an O vacancy with added NH near the interface of amorphous HfO2 on amorphous In2O3, 1.0 Å into the amorphous HfO2 from interface 1 / HSE06 (remark: one site in one model; a lower structure may be missing; the passivant doesn't stay bonded at the defect; the defect moves or rebonds away from this site; a nearby site is lower; a lower state of another sort isn't counted; includes a wider rearrangement of the stack; its depth differs with its charge; not checked against measurements) / energy released on binding a free NH radical with the Fermi level at the top of the amorphous In2O3 valence band 8.87 eV / BE vs. free NH radical (mid-gap E_F in a-In2O3, positive = bound) 4.80 eV
an O vacancy with added NH near the interface of SiO2 on the polar faces of GaN, 0.7 Å into the amorphous SiO2 from interface 1, the Ga face, (0001), of GaN against SiO2 / r2SCAN (remark: one site in one model; not checked against measurements) / binding energy (positive if bound) relative to a free NH radical, charge +2 before and after 3.02 eV / binding energy (positive if bound) relative to a free NH radical, charge +1 before and after 5.11 eV / binding energy (positive if bound) relative to a free NH radical, charge 0 before and after 6.39 eV / NH binding energy (positive = bound), free-radical reference, Fermi level at the top of the GaN valence band 4.04 eV / ΔE_b (positive if bound) vs. free •NH, E_F = (E_VBM + E_CBM)/2 of GaN 6.39 eV / binding energy (bound if positive) w.r.t. the free NH radical, n-type limit with E_F at the CBM of GaN 6.39 eV